First-principles data

We ran r2SCAN+rVV10//rev-vdW-DF2 on Al(C2H5)Br_ad → Al(C2H5)_ad + Br_ad on Al-terminated γ-TiAl (110) (remark: the same calculation in rev-vdW-DF2 missed its lab check; the slab's lower magnetic state isn't used) and found that its activation barrier from the adsorbed reactant is 0.12 eV. We ran LDA + Kubo-Greenwood on PBEsol geometries on structurally amorphous W65P35 (melt-quenched, static structure) (remark: the same calculation in r2SCAN missed its lab check on glasses; a learned potential made the glass) and found that its residual resistivity is 167 μΩ cm. We ran PBEsol on manganese at the coincidence-lattice interface of copper (111) with the tantalum-terminated (0001) face of WC-type TaN (1 solute per 0.66 nm², 4:3 surface unit cell match, twist angle 30°, TaN strain -0.6% and -0.6%) (remark: not checked against measurements; an idealized interface, with no sites tried inside the TaN) and found that its segregation energy from a substitutional site in bulk Cu (negative if bound) (most stable site) is -0.04 eV. When an O atom (bonded to 3 Ga; 3.62 Å from the defect) at an O vacancy holding one H (charge -1; as H on metal; the missing O was bonded to 2 Ga and 2 Zn; nearest metals Ga at 1.1 Å, Ga at 1.7 Å, Zn at 2.5 Å, Ga at 3.2 Å and Zn at 3.4 Å) in amorphous oxide of Ga and Zn in the atomic ratio 2:1 is calculated with r2SCAN (remark: not checked against measurements; a learned potential made the glass; metals trap two of the electrons, and in HSE06 such forms are almost never as stable as charge +1; includes a lasting rearrangement of the glass; without the cell's charged background, about 0.2 eV higher per unit of positive charge; with the core hole its sign may differ), the initial-state O 1s binding-energy shift (relative to its element's mean in the defect-free film) is 0.34 eV and the initial-state O 1s binding-energy shift (relative to the same atom without the defect) is -0.07 eV.